Relaxed structures from a DFT study of CO on S's site in free-standing monolayer 2H-MoS2

They can include metastable forms and reference structures, such as a clean host or a free molecule. Learned potentials proposed many of the starting structures, and made any amorphous part.

A slab (CMo36OS71, charge +2), relaxed in r2SCAN+rVV10:
109
Lattice="19.0338 0 0 -9.5169 16.4837 0 0 0 19" pbc="T T F"
S 15.861 1.866 7.327
S -1.607 4.569 7.344
S 3.179 12.821 7.348
S 7.961 15.549 7.327
S -7.95 15.554 7.343
S 1.591 15.572 7.348
S 4.776 15.577 7.35
S -0.011 1.825 7.375
S 3.15 1.838 7.387
S 6.345 1.832 7.361
S 9.517 1.835 7.354
S 12.69 1.841 7.352
S 1.581 4.556 7.387
S 4.754 4.575 7.367
S 7.931 4.582 7.354
S 11.102 4.583 7.355
S 14.269 4.587 7.362
S -3.176 7.323 7.366
S -0.004 7.315 7.371
S 3.174 7.325 7.362
S 6.348 7.324 7.354
S 9.518 7.326 7.356
S 12.687 7.328 7.36
S -4.761 10.071 7.361
S -1.588 10.069 7.359
S 1.588 10.069 7.353
S 4.762 10.07 7.354
S 7.934 10.069 7.354
S 11.104 10.069 7.359
S -6.349 12.817 7.365
S -3.176 12.82 7.358
S 0 12.82 7.353
S 6.354 12.815 7.351
S 9.521 12.81 7.361
S -4.769 15.569 7.37
S -1.588 15.57 7.353
Mo 3.155 0.016 8.92
Mo 6.345 0.001 8.916
Mo 9.52 0.001 8.907
Mo 12.698 0.007 8.903
Mo 15.902 0.023 8.886
Mo 4.763 2.742 8.925
Mo 7.932 2.753 8.912
Mo 11.103 2.751 8.911
Mo 14.276 2.751 8.915
Mo 17.431 2.754 8.886
Mo 0.006 5.47 8.921
Mo 3.171 5.5 8.925
Mo 6.346 5.495 8.915
Mo 9.517 5.495 8.914
Mo 12.684 5.498 8.917
Mo 15.858 5.491 8.926
Mo -1.591 8.24 8.921
Mo 1.588 8.24 8.917
Mo 4.765 8.239 8.913
Mo 7.932 8.241 8.913
Mo 11.101 8.24 8.917
Mo 14.272 8.241 8.92
Mo -3.173 10.988 8.916
Mo 0.003 10.987 8.91
Mo 3.176 10.99 8.907
Mo 6.348 10.986 8.911
Mo 9.517 10.982 8.917
Mo 12.687 10.986 8.919
Mo -4.762 13.732 8.92
Mo -1.586 13.739 8.91
Mo 1.592 13.739 8.904
Mo 4.769 13.739 8.902
Mo 7.935 13.734 8.914
Mo 11.098 13.734 8.925
Mo 9.515 16.466 8.886
Mo 1.531 2.715 8.983
S 15.891 1.835 10.444
S 4.786 15.583 10.448
S 7.949 15.59 10.443
S 3.21 1.821 10.499
S 6.358 1.829 10.475
S 9.519 1.831 10.467
S 12.686 1.828 10.466
S -1.587 4.556 10.46
S 1.597 4.615 10.499
S 4.769 4.584 10.479
S 7.933 4.581 10.472
S 11.099 4.578 10.473
S 14.263 4.58 10.474
S -3.176 7.33 10.476
S -0.003 7.319 10.472
S 3.178 7.338 10.475
S 6.348 7.326 10.472
S 9.515 7.325 10.472
S 12.685 7.327 10.476
S -4.758 10.073 10.476
S -1.583 10.077 10.471
S 1.589 10.077 10.469
S 4.76 10.074 10.467
S 7.929 10.069 10.472
S 11.102 10.068 10.476
S -6.342 12.815 10.475
S -3.167 12.821 10.471
S 0.006 12.824 10.462
S 3.179 12.827 10.46
S 6.341 12.819 10.465
S 9.512 12.808 10.473
S -7.95 15.578 10.459
S -4.765 15.568 10.471
S -1.581 15.568 10.468
S 1.595 15.569 10.46
C 0.445 2.086 10.617
O 0.057 1.864 11.673

A slab (CMo36OS71, charge -1, net moment 1 μB), relaxed in r2SCAN+rVV10:
109
Lattice="19.0338 0 0 -9.5169 16.4837 0 0 0 19" pbc="T T F"
S -0.007 1.835 7.445
S 3.188 1.818 7.498
S 6.349 1.828 7.539
S 12.688 1.829 7.541
S 15.851 1.826 7.499
S -1.587 4.589 7.5
S 1.586 4.607 7.49
S 4.759 4.58 7.531
S 7.933 4.577 7.548
S 11.106 4.577 7.55
S 14.28 4.576 7.538
S -3.17 7.328 7.542
S 0 7.338 7.532
S 3.174 7.331 7.539
S 6.345 7.327 7.547
S -1.586 10.078 7.549
S 1.586 10.078 7.547
S 4.757 10.074 7.549
S 7.93 10.073 7.548
S 11.106 10.073 7.549
S -6.339 12.819 7.539
S -3.169 12.82 7.549
S 3.168 12.818 7.547
S 6.341 12.817 7.539
S 9.516 12.82 7.532
S -7.913 15.562 7.499
S -4.751 15.564 7.535
S -1.584 15.565 7.549
S 1.582 15.565 7.548
S 4.747 15.561 7.531
S 7.907 15.554 7.49
S 9.518 1.829 7.551
S 9.519 7.325 7.552
S 12.692 7.325 7.55
S -4.756 10.073 7.551
S -0.001 12.821 7.551
Mo 19.01 0.016 9.009
Mo -1.565 2.732 9.026
Mo 1.563 2.758 9.009
Mo 3.167 0.003 9.07
Mo 6.342 -0.001 9.098
Mo 4.748 2.744 9.077
Mo 7.928 2.744 9.102
Mo 11.108 2.744 9.104
Mo 14.29 2.739 9.083
Mo -3.158 5.486 9.084
Mo 0.009 5.49 9.067
Mo 3.162 5.487 9.08
Mo 6.341 5.492 9.097
Mo 9.518 5.492 9.105
Mo 12.697 5.49 9.101
Mo -4.753 8.239 9.104
Mo -1.584 8.241 9.097
Mo 1.586 8.242 9.095
Mo 4.756 8.24 9.102
Mo 7.93 8.242 9.105
Mo 11.106 8.242 9.106
Mo -6.344 10.993 9.102
Mo -3.171 10.99 9.106
Mo 0 10.989 9.106
Mo 3.171 10.99 9.104
Mo 6.345 10.992 9.102
Mo 9.517 10.994 9.098
Mo -7.933 13.747 9.077
Mo -4.759 13.739 9.098
Mo -1.586 13.736 9.107
Mo 1.586 13.736 9.106
Mo 4.757 13.736 9.095
Mo 7.932 13.75 9.08
Mo 0 16.482 9.106
Mo 3.174 16.482 9.097
Mo 6.353 16.478 9.066
C 0.095 1.781 10.356
S 3.119 1.846 10.609
S 6.326 1.832 10.649
S 15.915 1.825 10.615
S -1.555 4.534 10.614
S 1.562 4.534 10.621
S 4.742 4.568 10.639
S 14.296 4.566 10.644
S 0.003 7.308 10.641
S 3.164 7.311 10.648
S -6.355 12.837 10.649
S 6.354 12.835 10.648
S 9.518 12.84 10.639
S -7.971 15.608 10.609
S -4.777 15.578 10.644
S 4.775 15.574 10.641
S 7.957 15.612 10.621
S 9.517 1.831 10.659
S 12.708 1.829 10.651
S 7.925 4.576 10.656
S 11.11 4.575 10.658
S -3.162 7.311 10.651
S 6.34 7.322 10.656
S 9.518 7.325 10.66
S 12.696 7.321 10.659
S -4.758 10.073 10.66
S -1.585 10.069 10.659
S 1.586 10.068 10.658
S 4.759 10.073 10.658
S 7.932 10.079 10.657
S 11.102 10.08 10.657
S -3.177 12.824 10.66
S 0 12.82 10.662
S 3.177 12.823 10.658
S -1.591 15.57 10.66
S 1.591 15.569 10.659
O -0.007 1.838 11.555

A slab (CMo36OS71, charge -1, net moment 1 μB), relaxed in HSE06:
109
Lattice="18.902 0 0 -9.451 16.3696 0 0 0 19" pbc="T T F"
S -0.008 1.824 7.451
S 3.165 1.805 7.504
S 6.304 1.816 7.541
S 12.599 1.816 7.541
S 15.74 1.813 7.5
S 4.725 4.549 7.535
S 7.877 4.546 7.549
S 11.027 4.545 7.549
S 14.18 4.546 7.537
S -1.575 4.56 7.502
S 1.574 4.574 7.498
S -3.148 7.279 7.542
S 0.001 7.288 7.536
S 3.151 7.28 7.543
S 6.3 7.277 7.55
S 12.604 7.276 7.55
S 7.875 10.003 7.549
S 11.028 10.004 7.549
S -6.296 12.731 7.541
S 3.146 12.729 7.549
S 6.297 12.728 7.542
S 9.45 12.731 7.534
S 7.852 15.447 7.495
S -7.857 15.456 7.504
S -4.719 15.457 7.538
S 1.571 15.457 7.55
S 4.714 15.452 7.533
S 9.451 1.817 7.551
S 9.452 7.275 7.552
S -4.723 10.005 7.552
S -1.575 10.008 7.551
S 1.575 10.008 7.55
S 4.724 10.004 7.552
S -3.147 12.731 7.551
S -0.001 12.732 7.554
S -1.573 15.458 7.551
Mo 18.88 0.017 9.008
Mo -1.558 2.716 9.02
Mo 1.551 2.737 9.01
Mo 3.146 0.003 9.066
Mo 6.299 -0.001 9.092
Mo 9.451 -0.001 9.099
Mo 4.716 2.726 9.072
Mo 7.873 2.726 9.095
Mo 11.03 2.726 9.095
Mo 14.188 2.722 9.075
Mo 3.141 5.449 9.077
Mo -3.139 5.45 9.075
Mo 0.008 5.454 9.063
Mo 6.297 5.455 9.091
Mo 9.452 5.455 9.097
Mo 12.607 5.453 9.092
Mo -4.721 8.183 9.096
Mo -1.573 8.185 9.091
Mo 1.575 8.186 9.091
Mo 4.723 8.183 9.096
Mo 7.876 8.185 9.098
Mo 11.028 8.185 9.097
Mo -6.3 10.917 9.095
Mo -3.149 10.914 9.1
Mo 0 10.914 9.1
Mo 3.149 10.913 9.099
Mo 6.301 10.916 9.096
Mo 9.451 10.917 9.091
Mo -4.726 13.644 9.092
Mo -1.575 13.642 9.101
Mo 1.575 13.641 9.1
Mo 4.724 13.641 9.089
Mo -7.879 13.651 9.071
Mo 7.877 13.653 9.075
Mo 3.151 16.368 9.089
Mo 6.306 16.363 9.06
C 0.104 1.759 10.359
S 3.101 1.833 10.598
S 6.283 1.821 10.634
S 9.451 1.82 10.644
S 12.618 1.818 10.634
S 15.798 1.814 10.6
S -1.549 4.508 10.6
S 1.552 4.505 10.609
S 4.71 4.537 10.626
S 7.871 4.545 10.641
S 11.033 4.545 10.642
S 14.195 4.536 10.627
S -3.142 7.261 10.635
S 0.002 7.259 10.628
S 3.143 7.261 10.635
S 6.297 7.271 10.642
S 9.452 7.275 10.644
S 12.607 7.271 10.642
S -4.726 10.004 10.644
S -1.574 9.999 10.645
S 1.575 9.999 10.645
S 4.726 10.003 10.644
S 7.878 10.009 10.642
S 11.025 10.01 10.641
S -6.311 12.747 10.634
S -3.155 12.735 10.646
S 0 12.732 10.648
S 3.154 12.734 10.644
S 6.31 12.746 10.634
S 9.452 12.75 10.625
S -7.914 15.496 10.596
S -4.743 15.47 10.631
S -1.58 15.463 10.645
S 1.58 15.462 10.644
S 4.74 15.466 10.627
S 7.899 15.502 10.608
O -0.016 1.825 11.549

A slab (CMo36OS71, charge -2), relaxed in r2SCAN+rVV10:
109
Lattice="19.0338 0 0 -9.5169 16.4837 0 0 0 19" pbc="T T F"
S 0.001 1.831 7.435
S 3.198 1.813 7.505
S 15.839 1.814 7.505
S -1.582 4.608 7.505
S 1.583 4.608 7.505
S -7.903 15.556 7.505
S 7.904 15.555 7.505
S 6.351 1.825 7.561
S 9.518 1.827 7.576
S 12.685 1.825 7.561
S 4.755 4.576 7.552
S 7.931 4.575 7.573
S 11.104 4.575 7.573
S 14.28 4.576 7.552
S -3.169 7.333 7.561
S 0.001 7.343 7.551
S 3.17 7.333 7.561
S 6.342 7.327 7.573
S 9.518 7.325 7.577
S 12.693 7.327 7.573
S -4.754 10.075 7.576
S -1.584 10.08 7.573
S 1.585 10.08 7.573
S 4.755 10.075 7.576
S 7.929 10.075 7.573
S 11.106 10.075 7.573
S -6.336 12.819 7.561
S -3.164 12.818 7.574
S 0.001 12.82 7.578
S 3.166 12.818 7.573
S 6.338 12.819 7.561
S 9.518 12.825 7.552
S -4.742 15.559 7.551
S -1.58 15.562 7.574
S 1.581 15.562 7.573
S 4.744 15.559 7.551
Mo 0 0.023 9.01
Mo -1.565 2.736 9.009
Mo 1.567 2.734 9.009
Mo 3.173 0 9.08
Mo 15.863 0 9.08
Mo 4.744 2.736 9.095
Mo 7.927 2.742 9.126
Mo 11.108 2.742 9.126
Mo 14.291 2.736 9.095
Mo -3.155 5.486 9.095
Mo 0 5.493 9.08
Mo 3.156 5.486 9.095
Mo 6.337 5.489 9.12
Mo 9.517 5.491 9.129
Mo 12.698 5.489 9.12
Mo -4.751 8.24 9.126
Mo -1.582 8.244 9.119
Mo 1.583 8.244 9.119
Mo 4.753 8.24 9.126
Mo 7.929 8.243 9.129
Mo 11.106 8.243 9.129
Mo -6.342 10.995 9.126
Mo -3.169 10.99 9.132
Mo 0.001 10.99 9.133
Mo 3.17 10.99 9.132
Mo 6.343 10.995 9.126
Mo 9.518 10.998 9.12
Mo -4.754 13.738 9.119
Mo -1.584 13.735 9.133
Mo 1.586 13.735 9.133
Mo 4.755 13.738 9.119
Mo -7.928 13.754 9.095
Mo 7.93 13.754 9.095
Mo -3.171 16.479 9.119
Mo 0.001 16.48 9.132
Mo 3.173 16.479 9.119
C 0.001 1.832 10.351
S 3.103 1.836 10.625
S 15.932 1.837 10.624
S -1.556 4.516 10.625
S 1.556 4.515 10.624
S -7.97 15.625 10.624
S 7.97 15.625 10.625
S 6.321 1.829 10.671
S 9.518 1.83 10.683
S 12.714 1.829 10.67
S 4.732 4.563 10.656
S 7.922 4.575 10.679
S 11.113 4.575 10.679
S 14.303 4.563 10.656
S -3.158 7.306 10.67
S 0.001 7.302 10.661
S 3.159 7.305 10.67
S 6.337 7.319 10.679
S 9.518 7.326 10.683
S 12.698 7.319 10.679
S -4.757 10.073 10.683
S -1.584 10.067 10.685
S 1.586 10.067 10.685
S 4.759 10.073 10.683
S 7.933 10.083 10.679
S 11.102 10.083 10.679
S -6.354 12.842 10.67
S -3.176 12.824 10.685
S 0.001 12.82 10.69
S 3.177 12.824 10.685
S 6.356 12.842 10.67
S 9.518 12.851 10.656
S -4.778 15.579 10.661
S -1.591 15.569 10.685
S 1.592 15.569 10.685
S 4.779 15.579 10.661
O 0 1.832 11.565

A slab (CMo36OS71, charge -2, net moment 2 μB), relaxed in r2SCAN+rVV10:
109
Lattice="19.0338 0 0 -9.5169 16.4837 0 0 0 19" pbc="T T F"
S 0 1.823 7.446
S 3.195 1.816 7.49
S 6.35 1.829 7.539
S 9.518 1.83 7.55
S 12.685 1.829 7.539
S 15.84 1.816 7.49
S -1.582 4.593 7.499
S 1.583 4.594 7.499
S 4.759 4.577 7.532
S 7.931 4.577 7.549
S 11.104 4.577 7.549
S 14.276 4.577 7.532
S -3.17 7.328 7.54
S 0.001 7.332 7.534
S 3.171 7.329 7.54
S 6.345 7.326 7.549
S 12.69 7.327 7.549
S -1.586 10.074 7.55
S 1.587 10.074 7.55
S -6.343 12.82 7.542
S -3.168 12.817 7.549
S 3.169 12.817 7.549
S 6.343 12.819 7.542
S 9.517 12.826 7.539
S -7.922 15.562 7.501
S -4.748 15.562 7.533
S -1.583 15.564 7.548
S 1.584 15.564 7.547
S 4.749 15.562 7.533
S 7.923 15.561 7.5
S 9.518 7.327 7.553
S -4.757 10.075 7.552
S 4.758 10.075 7.552
S 7.93 10.074 7.551
S 11.105 10.074 7.551
S 0.001 12.82 7.552
Mo -0.001 0.027 9.028
Mo 1.582 2.717 9.009
Mo 17.453 2.716 9.009
Mo 3.172 0.01 9.065
Mo 6.344 0 9.094
Mo 9.518 -0.001 9.102
Mo 12.69 0 9.093
Mo 15.863 0.01 9.065
Mo 4.745 2.74 9.078
Mo 7.928 2.744 9.1
Mo 11.107 2.744 9.1
Mo 14.29 2.739 9.078
Mo -3.162 5.484 9.075
Mo 0.001 5.486 9.068
Mo 3.164 5.484 9.075
Mo 6.339 5.491 9.096
Mo 9.518 5.493 9.103
Mo 12.696 5.491 9.096
Mo -4.754 8.238 9.101
Mo -1.582 8.237 9.096
Mo 1.583 8.237 9.096
Mo 4.755 8.238 9.101
Mo 7.93 8.242 9.104
Mo 11.105 8.242 9.104
Mo -6.345 10.994 9.102
Mo -3.171 10.988 9.104
Mo 0 10.987 9.105
Mo 3.172 10.988 9.104
Mo 6.346 10.994 9.102
Mo 9.518 10.997 9.1
Mo -4.758 13.738 9.096
Mo -1.586 13.735 9.104
Mo 1.587 13.735 9.104
Mo 4.759 13.737 9.095
Mo -7.93 13.753 9.082
Mo 7.93 13.753 9.082
C 0.001 1.94 10.354
S 3.12 1.832 10.618
S 6.328 1.831 10.645
S 12.707 1.831 10.645
S 15.915 1.831 10.619
S -1.571 4.522 10.606
S 1.572 4.522 10.606
S 4.741 4.569 10.636
S 14.294 4.568 10.636
S -3.162 7.306 10.644
S 0.001 7.303 10.641
S 3.163 7.306 10.645
S -6.353 12.836 10.647
S 6.353 12.835 10.647
S 9.517 12.845 10.64
S -7.952 15.615 10.613
S -4.773 15.579 10.637
S 4.774 15.579 10.636
S 7.952 15.615 10.613
S 9.518 1.832 10.654
S 7.924 4.575 10.652
S 11.111 4.575 10.652
S 6.34 7.32 10.653
S 9.518 7.326 10.656
S 12.694 7.32 10.653
S -4.758 10.073 10.655
S -1.586 10.065 10.656
S 1.587 10.065 10.655
S 4.759 10.073 10.655
S 7.932 10.079 10.654
S 11.103 10.079 10.655
S -3.175 12.822 10.655
S 0.001 12.821 10.657
S 3.176 12.822 10.655
S -1.591 15.569 10.654
S 1.592 15.569 10.654
O 0.002 1.82 11.554

A slab (CMo36OS71, charge -2), relaxed in HSE06:
109
Lattice="18.902 0 0 -9.451 16.3696 0 0 0 19" pbc="T T F"
S 0 1.818 7.441
S 3.177 1.798 7.513
S 15.726 1.799 7.513
S -1.57 4.579 7.512
S 1.571 4.579 7.513
S -7.845 15.449 7.514
S 7.845 15.448 7.514
S 6.307 1.812 7.569
S 9.451 1.814 7.583
S 12.596 1.812 7.569
S 4.723 4.545 7.56
S 7.876 4.544 7.58
S 11.026 4.544 7.58
S 14.179 4.546 7.559
S -3.148 7.283 7.569
S 0 7.293 7.56
S 3.148 7.283 7.569
S 6.298 7.277 7.58
S 9.451 7.275 7.584
S 12.604 7.277 7.58
S -4.722 10.006 7.583
S -1.574 10.011 7.582
S 1.574 10.011 7.582
S 4.722 10.006 7.584
S 7.873 10.006 7.581
S 11.029 10.006 7.581
S -6.292 12.73 7.569
S -3.143 12.729 7.582
S 0 12.732 7.587
S 3.143 12.729 7.582
S 6.293 12.73 7.569
S 9.451 12.735 7.56
S -4.709 15.451 7.56
S -1.569 15.455 7.582
S 1.57 15.455 7.582
S 4.71 15.451 7.56
Mo 0 0.022 9.009
Mo -1.556 2.718 9.007
Mo 1.557 2.716 9.009
Mo 3.152 0 9.081
Mo 15.751 0 9.08
Mo 4.712 2.719 9.095
Mo 7.872 2.724 9.125
Mo 11.03 2.724 9.125
Mo 14.19 2.719 9.094
Mo -3.136 5.449 9.094
Mo 3.136 5.449 9.095
Mo -0.001 5.457 9.08
Mo 6.293 5.452 9.119
Mo 9.451 5.454 9.128
Mo 12.608 5.452 9.119
Mo -4.72 8.183 9.125
Mo -1.572 8.187 9.119
Mo 1.572 8.187 9.119
Mo 4.72 8.183 9.126
Mo 7.874 8.186 9.128
Mo 11.028 8.186 9.128
Mo -6.299 10.919 9.126
Mo -3.147 10.914 9.131
Mo 0 10.914 9.133
Mo 3.148 10.915 9.132
Mo 6.299 10.919 9.126
Mo 9.451 10.922 9.119
Mo -4.721 13.643 9.119
Mo -1.574 13.64 9.133
Mo 1.574 13.64 9.133
Mo 4.722 13.643 9.119
Mo -7.874 13.658 9.095
Mo 7.875 13.658 9.095
Mo -3.149 16.365 9.119
Mo 0 16.366 9.131
Mo 3.15 16.366 9.119
C 0.003 1.818 10.351
S 3.083 1.825 10.616
S 15.82 1.826 10.614
S -1.547 4.485 10.615
S 1.546 4.485 10.615
S 4.7 4.532 10.647
S 14.203 4.532 10.647
S 9.451 12.762 10.648
S -7.915 15.517 10.615
S 7.915 15.517 10.616
S 6.277 1.818 10.661
S 9.451 1.819 10.674
S 12.626 1.818 10.661
S 7.867 4.544 10.67
S 11.035 4.544 10.67
S -3.138 7.254 10.661
S 0 7.253 10.653
S 3.138 7.255 10.661
S 6.293 7.269 10.67
S 9.451 7.275 10.674
S 12.609 7.269 10.67
S -4.725 10.003 10.674
S -1.574 9.998 10.677
S 1.574 9.998 10.677
S 4.726 10.003 10.674
S 7.878 10.013 10.67
S 11.025 10.013 10.67
S -3.155 12.735 10.677
S 0 12.732 10.682
S 3.155 12.736 10.677
S -6.312 12.753 10.661
S 6.312 12.753 10.662
S -4.745 15.472 10.654
S -1.581 15.462 10.677
S 1.581 15.462 10.677
S 4.745 15.472 10.653
O 0 1.819 11.559

A slab (CMo36OS71, charge +2), relaxed in HSE06:
109
Lattice="18.902 0 0 -9.451 16.3696 0 0 0 19" pbc="T T F"
S -0.008 1.812 7.348
S 6.293 1.817 7.32
S 9.446 1.82 7.306
S 12.598 1.825 7.3
S 15.751 1.855 7.279
S -1.601 4.534 7.298
S 4.713 4.538 7.33
S 7.869 4.546 7.309
S 11.02 4.548 7.304
S 14.168 4.552 7.31
S -3.158 7.271 7.314
S -0.006 7.258 7.327
S 3.147 7.267 7.319
S 6.298 7.267 7.309
S 9.447 7.271 7.306
S 12.595 7.274 7.307
S -4.731 9.999 7.309
S -1.58 9.995 7.309
S 1.573 9.995 7.307
S 4.725 9.996 7.306
S 7.875 9.995 7.304
S 11.023 9.996 7.306
S -6.307 12.725 7.314
S -3.158 12.729 7.309
S -0.003 12.728 7.304
S 3.154 12.73 7.299
S 6.306 12.723 7.3
S 9.452 12.719 7.31
S -7.899 15.442 7.297
S 7.908 15.439 7.278
S -4.742 15.461 7.327
S -1.582 15.46 7.307
S 1.577 15.462 7.299
S 4.743 15.468 7.3
S 3.116 1.826 7.362
S 1.566 4.512 7.362
Mo 12.608 0.005 8.844
Mo 15.792 0.022 8.83
Mo 17.304 2.743 8.832
Mo 1.579 13.642 8.847
Mo 4.735 13.642 8.844
Mo 9.454 16.339 8.831
Mo 3.127 0.009 8.875
Mo 9.451 -0.001 8.852
Mo 4.727 2.719 8.883
Mo 7.873 2.729 8.86
Mo 11.024 2.729 8.853
Mo 14.173 2.73 8.856
Mo -0.003 5.429 8.876
Mo 3.144 5.46 8.883
Mo 6.298 5.453 8.865
Mo 9.446 5.454 8.856
Mo 12.592 5.456 8.857
Mo 15.743 5.453 8.869
Mo -1.585 8.179 8.864
Mo 1.573 8.181 8.864
Mo 4.726 8.18 8.86
Mo 7.872 8.179 8.856
Mo 11.021 8.18 8.856
Mo 14.169 8.181 8.859
Mo -3.154 10.909 8.857
Mo -0.001 10.908 8.854
Mo 3.151 10.911 8.852
Mo 6.301 10.908 8.853
Mo 9.448 10.902 8.857
Mo 12.596 10.906 8.859
Mo -4.734 13.633 8.864
Mo -1.579 13.64 8.854
Mo 7.877 13.634 8.855
Mo 11.02 13.632 8.868
Mo -3.153 16.367 8.864
Mo 1.514 2.691 8.962
S 6.317 1.81 10.418
S 9.453 1.816 10.403
S 12.596 1.814 10.4
S 15.774 1.822 10.379
S -1.588 4.529 10.405
S 7.878 4.546 10.41
S 11.019 4.544 10.406
S 14.157 4.546 10.408
S 4.736 4.551 10.427
S -3.161 7.279 10.412
S -0.011 7.272 10.413
S 3.153 7.291 10.418
S 6.302 7.275 10.41
S 9.447 7.271 10.406
S 12.593 7.273 10.408
S -4.729 9.999 10.408
S -1.577 10.004 10.406
S 1.574 10.007 10.405
S 4.725 10.004 10.403
S 7.871 9.996 10.405
S 11.021 9.994 10.408
S -6.302 12.718 10.412
S -3.149 12.727 10.406
S 0.003 12.732 10.398
S 3.156 12.737 10.395
S 6.296 12.727 10.4
S 9.442 12.713 10.408
S -4.732 15.45 10.413
S -7.897 15.455 10.405
S -1.571 15.455 10.405
S 1.584 15.46 10.395
S 4.751 15.473 10.381
S 7.892 15.475 10.379
S 3.2 1.794 10.452
S 1.58 4.599 10.451
C 0.503 2.105 10.672
O 0.13 1.891 11.722

A slab (CMo36OS71, charge +1, net moment 1 μB), relaxed in HSE06:
109
Lattice="18.902 0 0 -9.451 16.3696 0 0 0 19" pbc="T T F"
S -0.005 1.822 7.41
S 3.142 1.814 7.413
S 6.298 1.821 7.405
S 9.452 1.823 7.399
S 12.603 1.829 7.397
S 15.753 1.852 7.371
S -1.59 4.529 7.395
S 1.576 4.54 7.411
S 4.725 4.548 7.404
S 7.877 4.55 7.4
S 11.027 4.552 7.401
S 14.176 4.554 7.405
S -3.152 7.273 7.407
S -0.002 7.265 7.41
S 3.152 7.277 7.402
S 6.304 7.277 7.398
S 9.454 7.278 7.4
S 12.602 7.278 7.405
S -4.725 10.003 7.406
S -1.576 9.999 7.405
S 1.575 10.001 7.399
S 4.729 10.004 7.397
S 7.879 10.004 7.397
S 11.028 10.004 7.402
S -6.3 12.732 7.403
S -3.152 12.732 7.405
S -0.001 12.732 7.4
S 3.153 12.733 7.393
S 6.307 12.73 7.392
S 9.455 12.731 7.399
S 7.892 15.448 7.362
S -7.878 15.461 7.39
S -4.729 15.462 7.41
S -1.577 15.462 7.401
S 1.577 15.464 7.394
S 4.735 15.467 7.39
Mo 9.454 0.003 8.946
Mo 12.608 0.007 8.939
Mo 15.783 0.017 8.922
Mo 7.877 2.732 8.948
Mo 11.028 2.732 8.947
Mo 17.309 2.71 8.925
Mo 6.302 5.46 8.949
Mo 9.452 5.459 8.949
Mo 4.729 8.187 8.947
Mo 7.878 8.187 8.948
Mo 0.002 10.912 8.948
Mo 3.153 10.915 8.944
Mo 6.305 10.916 8.944
Mo 9.451 10.914 8.948
Mo -7.877 13.642 8.948
Mo -1.574 13.643 8.949
Mo 1.58 13.644 8.942
Mo 4.733 13.644 8.936
Mo 7.878 13.65 8.942
Mo 9.42 16.363 8.912
Mo 3.145 0.01 8.954
Mo 6.301 0.002 8.953
Mo 1.555 2.724 8.986
Mo 4.725 2.732 8.955
Mo 14.181 2.731 8.951
Mo 0.008 5.434 8.953
Mo 3.152 5.46 8.954
Mo 12.6 5.459 8.953
Mo 15.751 5.454 8.958
Mo -4.726 8.184 8.955
Mo -1.577 8.18 8.955
Mo 1.577 8.183 8.95
Mo 11.026 8.187 8.951
Mo -6.301 10.915 8.953
Mo -3.15 10.912 8.953
Mo -4.728 13.641 8.954
S 3.176 1.815 10.515
S 6.307 1.821 10.499
S 9.453 1.821 10.495
S 12.602 1.817 10.493
S 15.772 1.809 10.481
C 0.392 1.966 10.545
S -1.573 4.518 10.482
S 11.024 4.548 10.499
S 14.171 4.549 10.503
S 1.586 4.569 10.514
S 4.733 4.554 10.502
S 7.878 4.55 10.497
S -3.151 7.276 10.504
S 0 7.266 10.497
S 3.155 7.284 10.498
S 6.304 7.279 10.496
S 9.451 7.278 10.498
S 12.599 7.277 10.502
S -4.726 10.005 10.502
S -1.572 10.004 10.499
S 1.579 10.006 10.495
S 4.729 10.008 10.493
S 7.876 10.006 10.496
S 11.024 10.006 10.499
S -6.304 12.734 10.501
S -3.148 12.733 10.5
S 0.006 12.734 10.493
S 3.158 12.738 10.488
S 6.302 12.738 10.489
S 9.449 12.733 10.494
S -7.903 15.471 10.481
S -4.729 15.461 10.501
S -1.571 15.462 10.498
S 1.584 15.463 10.489
S 4.746 15.472 10.474
S 7.882 15.484 10.487
O 0.064 1.837 11.638
